{"compound": "gaseous AlMe2Cl(CO)", "method": "PBE0-D3(BJ)", "min. d(Al-C) (central atom–ligand) [Å]": 1.951, "largest Al-C separation between central Al and a ligand C [Å]": 2.231, "Al-Cl internuclear separation (center-ligand) [Å]": 2.146, "IAO atomic charge at the Al centre [e]": 0.98, "QTAIM atomic charge q(Al) at the central atom [e]": 2.35}
{"compound": "gaseous AlMe2(tBu)⁻", "system": "doublet, anion of: (tert-butyl)dimethylaluminium", "method": "ωB97X-D3(BJ)", "remark": "the ion is at best metastable", "shortest centre–ligand Al–C bond distance [Å]": 2.016, "longest Al–C distance from the central atom to a ligand [Å]": 2.042, "C–Al–C valence angle [deg]": 110}
{"compound": "gaseous AlMe2(iPr)⁺", "system": "doublet, cation of: isopropyldimethylaluminium", "method": "ωB97X-D3(BJ)", "shortest centre–ligand Al–C bond distance [Å]": 1.917, "longest Al–C distance from the central atom to a ligand [Å]": 2.215, "smallest C–Al–C valence angle [deg]": 108, "largest C–Al–C bond angle [deg]": 145}
{"compound": "gaseous Al(iBu)3⁺", "system": "doublet, cation of: triisobutylaluminium (TIBA)", "method": "ωB97X-D3(BJ)", "shortest centre–ligand Al–C bond distance [Å]": 1.930, "longest Al–C distance from the central atom to a ligand [Å]": 2.227, "smallest C–Al–C valence angle [deg]": 103, "largest C–Al–C bond angle [deg]": 149}
{"compound": "gaseous AlMe3(OMe2)⁻", "system": "doublet, in loosely held pieces, anion of: (dimethyl ether)trimethylaluminium", "method": "ωB97X-D3(BJ)", "smallest Al–C separation [Å]": 2.009, "distance between Al and O [Å]": 1.795}
{"compound": "gaseous AlMe2(CF3)", "system": "name: dimethyl(trifluoromethyl)aluminium", "method": "ωB97X-D3(BJ)", "shortest centre–ligand Al–C bond distance [Å]": 1.939, "longest Al–C distance from the central atom to a ligand [Å]": 2.030, "smallest C–Al–C valence angle [deg]": 116, "largest C–Al–C bond angle [deg]": 128}
{"compound": "gaseous Al(EtCp)", "method": "PBE0-D3(BJ)", "minimum centre–ligand Al–C bond length [Å]": 2.329, "r_max(Al–C) between the central atom and its ligands [Å]": 2.348, "IAO atomic charge at the Al centre [e]": 0.29, "partial atomic charge of the central Al by Bader partitioning [e]": 0.79}
{"compound": "gaseous AlMe2(CH2tBu)", "method": "PBE0-D3(BJ)", "min. d(Al-C) (central atom–ligand) [Å]": 1.958, "largest Al-C separation between central Al and a ligand C [Å]": 1.968, "IAO atomic charge at the Al centre [e]": 1.14, "QTAIM atomic charge q(Al) at the central atom [e]": 2.29}
{"compound": "gaseous Al(EtCp)Me2⁻", "system": "doublet, rearranged, anion of: (ethylcyclopentadienyl)dimethylaluminium", "method": "ωB97X-D3(BJ)", "remark": "the ion is at best metastable", "smallest Al–C separation [Å]": 1.994}
{"compound": "gaseous AlMe(CF3)⁻", "system": "singlet, anion of: methyl(trifluoromethyl)aluminium", "method": "ωB97X-D3(BJ)", "shortest centre–ligand Al–C bond distance [Å]": 2.035, "longest Al–C distance from the central atom to a ligand [Å]": 2.149, "C–Al–C valence angle [deg]": 92}
{"compound": "gaseous Al(MeCp)Cl2", "method": "PBE0-D3(BJ)", "minimum centre–ligand Al–C bond length [Å]": 2.197, "r_max(Al–C) between the central atom and its ligands [Å]": 2.239, "Al-L bond length (L = Cl donor atom, central Al) [Å]": 2.121, "IAO atomic charge at the Al centre [e]": 1.10, "partial atomic charge of the central Al by Bader partitioning [e]": 2.42}
{"compound": "gaseous AlMe2(CH2SiMe3)⁻", "system": "doublet, anion of: dimethyl(trimethylsilylmethyl)aluminium", "method": "ωB97X-D3(BJ)", "remark": "the ion is at best metastable", "shortest centre–ligand Al–C bond distance [Å]": 2.015, "longest Al–C distance from the central atom to a ligand [Å]": 2.026, "smallest C–Al–C valence angle [deg]": 110, "largest C–Al–C bond angle [deg]": 113}